DFT results

## Y3C2 (C2/m)
DFT (r2SCAN) results
remark: the magnetic order is undecided
maximum local magnetic moment: 0.07 μ_B
magnetisation μ$_{0M}$: 0.11 T
absolute value of the spin polarization at E$_{F}$: 67 %

## Ti2Cr2ZnSi7 (C2/c)
DFT (r2SCAN) results
maximum local magnetic moment: 1.39 μ_B
magnetisation μ$_{0M}$: 0.00 T
absolute value of the spin polarization at E$_{F}$: 0.00 %
E(lowest non-FM order) − E(FM): -10 meV per magnetic atom